wurtzite zinc oxide, complex formed by a copper dopant on a zinc site and a zinc vacancy, total spin moment of 3 μB in the 0 charge state and 2 μB in the -1 charge state by DD-r2SCAN + one-dimensional multiphonon theory with HSE06 coupling (remark: a lower electronic state was found; the carrier changes its orbital on the way; from an extrapolated curve; near or past the s-wave limit, so it only shows fast capture; such values missed their lab check badly, and real capture can be far faster) -> hole-capture cross section of the -1 charge state at 300 K, direct multiphonon process 1.2e-13 cm²
Mo monomer on Al(111) with a quarter of the first-layer atoms replaced by In by transition-state theory on RPBE (remark: not checked against measurements; the adatom is metastable, as it's lower once it enters or rearranges the surface; functionals disagree on its spin; the added element's arrangement is assumed; the prefactor is assumed, and may be tenfold off) -> Γ_hop per path in the easiest direction at 25 °C 0.79 s⁻¹, Γ_hop per path in the easiest direction at 100 °C 390 s⁻¹, Γ_hop per path in the easiest direction at 250 °C 490000 s⁻¹, Γ_hop per path in the easiest direction at 400 °C 2.7e+07 s⁻¹
CH3CH(CH3)NH* → CH3CH(CH3)N* + H* on the Al-terminated NiAl(100) surface by harmonic transition-state theory on optB88-vdW//rev-vdW-DF2 (remark: the same calculation in rev-vdW-DF2 missed its lab check on barriers) -> lg(k_fwd/s⁻¹) at 200 °C 2.9, lg(k_fwd/s⁻¹) at 300 °C 4.8, lg(k_fwd/s⁻¹) at 400 °C 6.1, base-10 logarithm of the per-site reverse rate constant in s⁻¹ at 300 °C and unit coverages 4.4
wurtzite aluminum nitride, complex formed by a hafnium dopant on an aluminum site and a nitrogen vacancy, total spin moment of 1 μB in the +1 charge state and 2 μB in the 0 charge state by HSE06 + one-dimensional multiphonon theory (remark: other routes probably dominate; such values missed their lab check badly, and real capture can be far faster) -> electron capture cross section by direct multiphonon emission at 300 K for the defect in charge state +1 8.7e-22 cm², electron capture cross section by direct multiphonon emission at 150 K for the defect in charge state +1 5.5e-22 cm², electron capture cross section by direct multiphonon emission at 450 K for the defect in charge state +1 2.5e-21 cm², electron capture coefficient C_n at 300 K by direct multiphonon capture, initial charge state +1 1.8e-14 cm³/s, activation energy of the electron capture cross-section near 300 K, charge state +1 0.05 eV
zinc blende gallium arsenide (space group F-43m, no. 216), tellurium dopant on an arsenic site, charge +1, atom: Ga with 3 As at 2.43 Å and 1 Te at 2.68 Å, 2.7 Å from the defect by r2SCAN ΔSCF (remark: such values missed their lab check, which had only other elements; one k-point can split like atoms by about 0.3 eV) -> Ga 2p binding energy shift with respect to the pristine bulk 0.47 eV, Ga 2p initial-state CLS vs. defect-free bulk 0.47 eV, core-hole screening component of the gallium 2p XPS chemical shift vs. the defect-free crystal 0.00 eV
OH⁻-induced splitting of the B–O bond in the borosilicate glass model B(OH)2-OSi(OH)3 under aqueous conditions, with 6 extra explicit water molecules and 1 M etchant, via an associative route by PBE0-D3(BJ)/SMD//B3LYP-D4 (remark: this method missed its lab check; the change with temperature is unreliable) -> per-bond log10 TST rate (rate in s⁻¹) for 1 M etchant at T = 80 °C 6.6
solid Zr2(C6H15NSi)2(NMe2)4 (C6H15NSi has SMILES CC[Si]([N-2])(CC)CC), molecular crystal, space group P21/c, 2 formula units per primitive cell, hypothetical packing copied from the Ti analogue by PBE0-D4//rev-vdW-DF2 (remark: the same calculation in rev-vdW-DF2 missed its lab check on differences between like compounds; melting and decomposition are ignored; this method overstates metal-organics' vapor pressures, on average over tenfold) -> common logarithm of the equilibrium vapor pressure in Pa at 25 °C -2.0, common logarithm of the equilibrium vapor pressure in Pa at 150 °C 4.0, common logarithm of the equilibrium vapor pressure in Pa at 200 °C 5.5, common logarithm of the equilibrium vapor pressure in Pa at 250 °C 6.7, sublimation point at 1 Torr 375 K
4H-SiC (space group P63mc), Be on Si's site next to P on C's site, 4H polytype, charge +1, on the Si site with 4 C at 1.89 to 1.90 Å and the C site with 4 Si at 1.89 Å by r²SCAN (remark: the ground state's spin is unsure) -> q_Bader(Si) averaged over 2 atoms 3.4 Å from the defect center 2.74 e, q_Bader(Si) averaged over 2 atoms 3.6 Å from the defect center 2.70 e, q_Bader(C) averaged over 3 atoms 4.2 Å from the defect center -2.69 e, Bader partial charge q on one carbon atom lying 5.1 Å from the defect center -2.67 e
HfB2 (space group P6/mmm), Rh on B's site by RPBE on r2SCAN geometries (remark: not checked against measurements; may not be converged with the cell's size) -> defect formation energy of dissolved Rh, chemical potentials fixed by bulk Rh and bulk B 4.20 eV
Ni (space group Fm-3m), free-standing 2.94 nm thick (100) film, 17 atomic layers, 300 K, current along [011], by projection on atomic spheres by GGA-PBEsol -> proportion of the total ballistic conductance G_bal in atomic plane 7, counting from the top 5.9 %, proportion of the total ballistic conductance G_bal in atomic plane 8, counting from the top 6.0 %, proportion of the total ballistic conductance G_bal in atomic plane 9, counting from the top 6.0 %
hydrogen interstitial (H_i) in the vicinity of the monolayer MoS2/a-Al2O3 interface, 0.4 Å inside 1L MoS2 from interface #2, 1 O neighbours at charge +1, 1 Al neighbours at charge -1 by TASK (remark: one site in one model; not converged with the cell's size; its depth differs with its charge; the same calculation in HSE06 missed its lab check) -> +1/-1 transition energy above the valence-band top of single-layer MoS2 1.55 eV
acid hydrolysis of the In–As bond in the InAs cluster model In(OH)2(H2O)-AsH2 by aqueous H3O⁺, no further explicit waters, etchant at 1 mol/L, hydrolysis by PBE0-D3(BJ)/SMD//B3LYP-D4 (remark: this method missed its lab check; the metal has fewer neighbors than in many solids, so may react far more easily than its film; the metal may hold too few waters; with so few waters the barrier may be far off; ωB97M-V's barriers on metals are below measured ones) -> activation free energy at 25 °C (largest rise from the reactants or any earlier minimum) 107.0 kJ/mol, per-bond log10 TST rate (rate in s⁻¹) for 1 M etchant at T = 25 °C -6.0
bixbyite indium oxide, complex formed by a tin dopant on an indium site and an indium vacancy, lowest-energy structure taken separately for each charge by HSE (remark: not checked against measurements) -> ΔV_rel (q = -2, E_F = E_V) 4.0 Å^3, defect relaxation volume in charge state -2 at E_F = E_CBM -7.9 Å^3, min. slope of formation energy vs. (001) biaxial tensile strain across orientational variants of the defect, q = -2, E_F = VBM -54 meV/%, biaxial strain coefficient of the defect formation energy ((001) plane, tensile positive), highest value over all orientations, charge state -2, Fermi energy at the valence-band edge -28 meV/%, minimum ∂E_form/∂ε over orientations, uniaxial tension along [110] with lateral relaxation, charge state -2, Fermi level at E_v -51 meV/%, strain coefficient of the formation energy (tension positive) for uniaxial loading along [110] with free lateral relaxation, most positive over orientations, charge -2, Fermi level at E_V 18 meV/%
bare anatase TiO2(101), surface Ti atom (bonded to 5 O, and to O of the adsorbate; 0.8 Å below the adsorbate-free surface's top heavy atom) beside intact adsorbed O3, coverage 0.86 per nm² by PBEsol ΔSCF on r2SCAN+rVV10 geometries (remark: less sure for a transition metal in a compound) -> ΔBE(Ti 2p3/2) vs. the substrate peak -0.04 eV
polar orthorhombic (Pca21) HfO2 with Ca on 6.25% of the cation sites and Ta on 12.5% of the cation sites, no applied stress, one SQS realization with cell contents Hf26Ta4Ca2O64 by GGA-PBEsol (remark: not checked against measurements) -> B_H 208 GPa, polycrystalline shear modulus in the Hill approximation 102 GPa
Ir(acac)(CO)2(ads) → Ir(CH3C(O)CC(CH3)O)(CO)2(ads) + H(ads) on Ir(111) at a preadsorbed NH coverage of 3.7 nm⁻², 1.61 nm² cell, acac: acetylacetonate by rev-vdW-DF2 (remark: the layer has a lower arrangement that the search missed; the barrier may be far too high, as the path may not begin at the reactant's lowest pose; the search may have missed a lower arrangement of the layer) -> d_TS(C-H), breaking bond 1.47 Å, TS imaginary mode frequency with a frozen slab (absolute value) 698 cm^-1, transition-state net Bader charge of the adsorbate -0.43 e, ΔZPE‡ (forward) -0.19 eV
Si(CH3)3(OSi(OH)3) + HF → Si(OH)(CH3)3 + SiF(OH)3 (in water), undissociated solutes at 1 mol L⁻¹ in pure water, no explicit solvent molecules by LC-ωPBE-D3(BJ)/SMD//B3LYP-D4 (remark: checked against only a few measurements; the continuum hydrates HF too weakly) -> ΔG of reaction (25 °C) -24.6 kJ/mol
aqueous cleavage of the Sn-O bond of Sn(OH)3-OZn(OH)(H2O)2 (a cluster model of an oxide of In, Ga, Zn or Sn, such as IGZO or ITO) by H2O2 (keeping its O-O bond), microsolvated by 3 extra waters, 1 mol/L etchant, metal binds the entering ligand first by ωB97M-V/SMD//B3LYP-D4 (remark: this method missed its lab check; the metal has fewer neighbors than in many solids, so may react far more easily than its film; the metal may hold too few waters; ωB97M-V's barriers on metals are below measured ones; forms with a further bridge, which can be much lower, were left out) -> activation free energy at 25 °C (largest rise from the reactants or any earlier minimum) 51.3 kJ/mol, per-bond log10 TST rate (rate in s⁻¹) for 1 M etchant at T = 25 °C 3.8
an extra Li atom in amorphous Ti42Si8N50, relaxed from the largest voids, mean over sites by PBEsol on r2SCAN geometries (remark: not checked against measurements; a learned potential made the glass; the glass settled further at some sites) -> solution energy relative to bulk Li -1.10 eV
TaF5(ads) → TaF4(ads) + F(ads) on TaSi2(10-12) (Si termination, I precoverage 6.5 nm⁻²), supercell area of 1.53 nm² by RPBE//rev-vdW-DF2 (remark: the search may have missed a lower arrangement of the layer; it binds differently on the clean surface) -> TS energy shift, covered minus clean surface, gas-referenced 1.40 eV
B-niobium pentoxide (space group C2/c, no. 15), calcium dopant on a niobium site by DD-RSH-CAM -> (-/2-) thermodynamic transition level above the valence band edge 1.82 eV, (-/2-) thermodynamic transition level below the conduction band edge 3.00 eV
reaction NiCp(NO)* + H* → Ni(NO)* + CpH* on Ni/Si-terminated NiSi(111) precovered with 2.6 H per nm², supercell area of 1.16 nm² by r2SCAN+rVV10//rev-vdW-DF2 (remark: the same calculation in rev-vdW-DF2 missed its lab check on clean surfaces' barriers; the layer rearranges into a higher form than its reference, and a lower one may exist; a lower path, on which other bonds change too, may exist; the clean surface's value is doubtful; only an estimate, as no saddle converged; further bonds break past the saddle) -> TS energy shift, covered minus clean surface, gas-referenced 0.98 eV
C-type scandium oxide, nickel interstitial by r²SCAN (remark: a lower state may be missing) -> Ni local moment for q = +2 (PAW sphere) 1.51 μB, Ni local moment for q = +1 (PAW sphere) 0.89 μB
gas-phase dissociative ionization e⁻ + InF3(NCMe) → InF3 + MeCN⁺ + 2 e⁻, NCMe: acetonitrile by CCSD(T)//ωB97X-D3(BJ) (remark: not checked against measurements) -> thermochemical threshold E_th(0 K) 13.28 eV